Calculations on AuNa₃S₂ (R3̄c) with r2SCAN yield a calculated energy band gap of 2.85 eV.